Simulation summary

HfSn3Se3S5, nanosheet
functional: r²SCAN
remark: doubtful: it includes the strain energy of another functional's geometry
energy of mixing from HfSn3Se8 and HfSn3S8 as such sheets: 9.684 meV/atom